Computed values

Task: estimate the PBEsol on HSE06 geometries result for Sn on Y's site in cubic Y2O3 (Ia-3) (charge 0, spin 1/2, on the Y site with 6 O at a mean 2.28 Å, about S6 symmetry) (remark: this charge is never the stable one).
Answer: total oxygen spin population 0.60 electrons, total tin spin population 0.30 electrons and total yttrium spin population 0.11 electrons

Task: estimate the optB88-vdW//rev-vdW-DF2 result for (CH₃)₃CNH₂ on the (110) surface of molybdenum precovered with 10.7 fluorine atoms per nm² (cell cross-section 1.12 nm^2) (remark: the same calculation in rev-vdW-DF2 missed its lab check on clean surfaces; the layer rearranges into a higher form than its reference, and a lower one may exist; the layer has a lower arrangement that the search missed).
Answer: surface binding energy of the adsorbate, Eb (negative if bound) -1.70 eV and shift in adsorption energy vs. the clean surface (positive if weaker) -0.29 eV

Q: What does r2SCAN with semicore states give for a Ga atom (bonded to 4 O at 1.81 to 1.93 Å) in amorphous oxide of In and Ga in the atomic ratio 3:1 (defect-free, melt-quenched sample 5) (remark: such values missed their lab check; a learned potential made the glass; the sign means little, as η is near 1)?
A: The ⁷¹Ga QCC (C_Q) is 19.0 MHz.

Task: estimate the r2SCAN on HSE06 geometries result for Al incorporated on the Zr sublattice neighboring N incorporated on the O sublattice in monoclinic ZrO₂ (charge +3, spin 1/2, on the O site with 3 Zr at a mean 2.09 Å, about C1 symmetry, nucleus: N with 2 O at 1.30 to 1.35 Å, 1 Al at 1.92 Å and 1 Zr at 2.86 Å, part of the defect and with the most spin) (remark: in a test radical the isotropic part was over 25% off the all-electron value).
Answer: a_iso(¹⁴N) 50.9 MHz and ¹⁴N anisotropic hyperfine constant b (A∥ = a + 2b) 33.7 MHz

Task: estimate the HISS result for gallium on the hafnium site near the interface of a-HfO₂ on a-In₃GaZn₂O₈ (at a depth of 0.1 Å in amorphous In₃GaZn₂O₈ from interface 1, 6-fold coordinated by O) (remark: one site in one model; involves a charge at which the stack's own anions bond to each other; the same calculation in HSE06 missed its lab check).
Answer: (+1/-1) charge transition level above the a-In₃GaZn₂O₈ VBM 1.76 eV

Q: What does transition-state theory on HSE06-D3(BJ)//r2SCAN+rVV10 with a ωB97M-V cluster correction give for the etch step (*Ge)GeHCl2 + HCl(g) → *GeH + GeHCl3(g) (HCl breaking the last Ge-Ge back bond) on (111) surface of germanium with every outermost atom terminated by a single hydrogen atom (supercell cross-section 1.25 nm²) (remark: r2SCAN+rVV10 missed its lab check on barriers; a lower path may exist)?
A: The log10(r/s⁻¹) for barrier crossing per vacant site from the gas at 1 Torr and 25 °C is -29.6, the log10(r/s⁻¹) for barrier crossing per vacant site from the gas at 1 Torr and 250 °C is -15.7, the log10(r/s⁻¹) for barrier crossing per vacant site from the gas at 1 Torr and 600 °C is -8.1, the base-10 logarithm of the first-order rate constant in s⁻¹ for reaction of the adsorbed reactant at 25 °C is -25.0, the base-10 logarithm of the first-order rate constant in s⁻¹ for reaction of the adsorbed reactant at 250 °C is -9.6 and the base-10 logarithm of the first-order rate constant in s⁻¹ for reaction of the adsorbed reactant at 600 °C is -1.4.

Q: What does PBE0-D3(BJ)//ωB97X-D3(BJ) give for the gas-phase dissociative electron attachment e⁻ + CoCp(CO)(CNMe) → CoCp(CNMe)⁻ + CO (CNMe: methyl isocyanide) (remark: not checked against measurements; the double hybrid and the other functionals disagree)?
A: The thermochemical threshold at 0 K is 0.86 eV.

Task: estimate the RPBE result for MgAl₂O₄ (Fd3̄m) (spinel structure, tensile strain along [100], other stress components free to relax) (remark: past the first instability in r2SCAN).
Answer: Cauchy stress at 17.5% tensile strain 19.0 GPa, Cauchy stress at 20% tensile strain 19.4 GPa, Cauchy stress at 22.5% tensile strain 19.3 GPa and Cauchy stress at 25% tensile strain 18.9 GPa

Q: What does dielectric-dependent r2SCAN hybrid on r2SCAN geometries give for carbon on the aluminum sublattice at a threading edge dislocation with b = 1/3⟨11-20⟩ in AlN (P6₃mc) (Burgers vector 1/3⟨11-20⟩, line along [0001], glide plane (1-100), core structure: 4 ring, one defect per 10.0 Å of line) (remark: the same calculation in r2SCAN missed its lab check in Si; the clean core has a lower form, which was corrected for; the core shifts or is rebuilt, so it depends on the defects' spacing)?
A: The binding energy to the dislocation in charge state +1 (positive = attractive) is 5.27 eV.

Q: What does PBEsol on r2SCAN geometries give for Mg_i in amorphous Ru₅₀Zr₅₀ (largest-void insertion with ionic relaxation, mean of the per-site values) (remark: not checked against measurements; a learned potential made the glass; some hops end in hardly any well)?
A: The transition-state solution energy for the easiest hop, relative to bulk magnesium is 1.67 eV.

Task: estimate the PBEsol on HSE06 geometries result for N incorporated on the O sublattice neighboring Ti incorporated on the Mg sublattice in MgO (charge 0, spin 1/2, about C4v symmetry, nucleus: N with 1 Ti at 1.89 Å and 5 Mg at 2.12 to 2.16 Å, part of the defect, 1.89 Å from the atom with the most spin).
Answer: a_iso(¹⁴N) -2.88 MHz, ¹⁴N anisotropic hyperfine constant b (A∥ = a + 2b) 0.71 MHz, ¹⁴N nuclear quadrupole coupling constant -1.01 MHz and Voronoi atomic spin population ρ -0.028 electrons

Task: estimate the CCSD(T)//ωB97X-D3(BJ) result for the gas-phase dissociative electron attachment e⁻ + TaCl3(NMe2) → TaCl2(NMe2) + Cl⁻ (remark: not checked against measurements; a ground state's spin is unsure).
Answer: thermochemical threshold at 0 K 0.99 eV

Task: estimate the ωB97X-D3(BJ) result for the reactant complex of the gas-phase ligand exchange Al(CH3)2Cl + Al(N(CH3)2)3 → Al(N(CH3)2)(CH3)2 + Al(N(CH3)2)2Cl (singlet).
Answer: aluminum–chlorine distance for the bond that the reaction forms 4.31 angstrom and Mayer bond order (MBO) of the Al–Cl bond created during the reaction 0.00

Q: What does r2SCAN with half a core hole give for an O atom (neighbours Ga at 1.84 Å (which has 4 O), Ga at 1.88 Å (5 O), Ga at 1.94 Å (4 O)) in amorphous oxide of Ga and Zn in the atomic ratio 5:1 (pristine structure from quench run 1, 1 eV line broadening, absolute energy scale set by the measured peak of ZnO) (remark: such values missed their lab check; a learned potential made the glass)?
A: The O K-edge onset energy (σ = 0.25 Mb) is 533.19 eV, the spectral centroid Ec of the oxygen K-edge absorption in the range 528 to 548 eV is 539.43 eV, the O K-edge XANES peak energy (peak 1 of 3) is 534.6 eV, the O K-edge photoabsorption peak location (no. 2 of 3) is 536.2 eV and the O K-edge XAS peak energy E_peak (3rd of 3) is 539.3 eV.

Q: What does r²SCAN give for Pca2₁ ZrO₂ with 3.12% Y on cation sites and 1.56% Cl on anion sites (cell and ions relaxed to zero stress, single Zr₃₁YO₆₃Cl SQS cell, single-domain state, 1 along the long axis, 3 along P measured from the fluorite phase) (remark: not checked against measurements)?
A: The piezoelectric strain coefficient d33 is -2.2 pm/V, the piezoelectric strain coefficient d31 is -4.1 pm/V, the piezoelectric strain coefficient d32 is -3.1 pm/V, the piezoelectric strain coefficient d15 is -4.2 pm/V, the piezoelectric strain coefficient d24 is 8.2 pm/V and the effective d33,f of a film clamped by its substrate, along c is -4.27 pm/V.

Q: What does ωB97M-V//r2SCAN+rVV10 give for the ligand transfer F* + AlCl(CH3)2 → CH3* + AlFCl(CH3), which hands CH3 to a top In atom (originally bonded to 3 O and 3 F; already with 2 CH3 in place of as many F; already 2.7 Å from its original site) on fluorinated (111) surface of cubic bixbyite In₂O₃, 3.4 F atoms/nm² (1.78 nm^2 surface supercell) (remark: r2SCAN+rVV10 missed its lab check on barriers; other bonds change too; the barrier may be largely the molecule's release from another site)?
A: The reverse activation barrier relative to the adsorbed products is 1.30 eV.

Q: What does ωB97M-V//ωB97X-D3(BJ) give for the gas-phase reaction Hf(CH3)2Cp2 + cyclo[OSiH2OSiH2OSiH2OSiH2] → Hf(OSiH2OSiH2OSiH2OSiH2(cyclo[CHCHCHCHCH]))(CH3)2Cp (second reactant: a molecular model of a siloxane ring of four Si; surface modeled: silica) (remark: not checked against measurements)?
A: The molar reaction enthalpy ΔrH at T = 298 K is 62.4 kJ mol⁻¹, the reaction Gibbs free energy (T = 100 °C, p = 1 bar) is 124.4 kJ mol⁻¹, the reaction Gibbs free energy (T = 200 °C, p = 1 bar) is 142.4 kJ mol⁻¹, the reaction Gibbs free energy (T = 300 °C, p = 1 bar) is 160.3 kJ mol⁻¹ and the reaction Gibbs free energy (T = 400 °C, p = 1 bar) is 178.3 kJ mol⁻¹.

Task: estimate the binary-encounter-Bethe (BEB) theory on G0W0 levels//ωB97X-D3(BJ) result for gaseous ZnMe(OSiH3) (name: methyl(siloxo)zinc) (remark: not checked against measurements).
Answer: total EI cross section (100 eV) 11.5 Å², total EI cross section (200 eV) 9.66 Å², total EI cross section (500 eV) 6.11 Å² and total EI cross section (1000 eV) 3.86 Å²

Task: estimate the rev-vdW-DF2 result for Zr(CH3O)(MeCp)2 adsorbed on Si-terminated ZrSi2(021) (axes c < a < b) (remark: this method missed its lab check).
Answer: E_f (vs. Zr(s), CH₄(g), H₂O(g), H₂(g)) 8.96 eV

Task: estimate the DD-r2SCAN result for a vacancy of Si in ZrSiO4 (I41/amd) (net spin 2 μB at charge 0 and 1 μB at charge -1) (remark: the same atoms are lower as another defect; such values missed their lab check).
Answer: emission FWHM at 0 K for electron capture in charge state 0 0.67 eV and emission FWHM at 0 K for hole capture in charge state -1 0.60 eV

Q: What does r2SCAN molecular dynamics give for one impact of a neutral 35 eV Ar atom on bare amorphous Al2O3 (incident along the normal, on a line that passes 0.79 Å from O 0.6 Å below the top and 0.88 Å from Al 1.2 Å below the top, slab at 0 K, depths below the host's highest atom, negative above it) (remark: one trajectory, not a mean; a learned potential made the glass)?
A: The increase in potential energy at t = 1 fs is -0.02 eV, the increase in potential energy at t = 6 fs is 0.14 eV, the increase in potential energy at t = 11 fs is 1.58 eV, the increase in potential energy at t = 16.1 fs is 7.30 eV, the increase in potential energy at t = 23 fs is 15.86 eV and the increase in potential energy at t = 24.3 fs is 17.59 eV.

Task: estimate the r²SCAN result for the 12 non-hydroxyl O atoms (those within 4 Å of the defect) at interstitial H (charge +1; as a hydroxyl; nearest metals In at 2.5 Å, In at 2.6 Å, Zn at 2.6 Å, In at 2.7 Å and Zn at 2.7 Å) in amorphous phase of In-Ga-Zn-O with 5:1:3 cation stoichiometry (remark: not checked against measurements; a learned potential made the glass; without the cell's charged background, about 0.2 eV higher per unit of positive charge).
Answer: mean O 1s binding energy shift in the initial-state approximation, relative to the same atoms without the defect 0.09 eV

Q: What does r2SCAN + a Boltzmann size-effect model give for YCoSi₂ (Cmcm) ((101) single crystal, in-plane transport perpendicular to [101̄], fully diffuse surface scattering (p = 0)) (remark: not checked against measurements; its bulk resistivity comes from a calculation that missed its lab check)?
A: The 295 K resistivity of a 5 nm-thick film is 119 micro-ohm cm, the 295 K resistivity of a 10 nm-thick film is 95.4 micro-ohm cm and the 295 K resistivity of a 20 nm-thick film is 84.2 micro-ohm cm.

Q: What does r2SCAN + harmonic transition-state theory give for an O-vacancy defect near the SiO₂/Si₀.₅Ge₀.₅(001) interface, Si₀.₅Ge₀.₅ strain-free (0.1 Å into the Si0.5Ge0.5 from interface 1, total charge 0, reaction: Si-Si + H2 → Si-H + H-Si) (remark: one path at one site in one model; the reactants have a lower arrangement; only H's modes are counted; no tunnelling; not checked against measurements)?
A: The hydrogen/deuterium rate ratio of the forward reaction at 125 °C is 3.0 and the hydrogen/deuterium rate ratio of the forward reaction at 400 °C is 2.3.